According to PBEsol, ZnSc2InN [P4/mmm] has an elastic constant C33 of 127.3 GPa, an elastic constant C44 of 77.01 GPa, a Drude plasma energy (in the basal plane) of 3.568 eV, a resistivity times mean free path, ρλ (mean over directions) of 21.63 10⁻¹⁶ Ω m², a resistivity times mean free path, ρλ (in the basal plane) of 19.65 10⁻¹⁶ Ω m² and a Poisson's ratio (Hill average) of 0.238.